tetragonal SnCs$_{2}$Cl$_{2}$At$_{2}$ (I4/mmm)
functional: DFT (PBEsol)
elastic stiffness c13: 4.47 GPa
elastic stiffness c33: 24.85 GPa
elastic stiffness c44: 1.20 GPa
ν (Hill average): 0.346